Calculated properties

crystal; space group; theory; remark; ΔH_f [eV atom⁻¹]; measured
La-Ni-Co compound LaNi4Co; #65; SOGGA; doubtful: it includes the strain energy of another functional's geometry; -0.18; LaNi4Co (CaCu5 type, P6/mmm): formation enthalpy -147.3 kJ/mol (298 K)